Simulation summary

compound & space group & case & theory & result \\
\hline
antimony selenide (Sb$_2$Se$_3$) & - & 2D sheet, +4% uniaxial strain along the shortest lattice vector & GGA-PBEsol & in-plane strain perpendicular to the loading direction -2.101 % \\
cubic Laves phase Co$_2$Lu & Fd$\bar{3}$m, No. 227 & - & GGA-PBEsol & net spin moment 0.59 Bohr magnetons per atom \\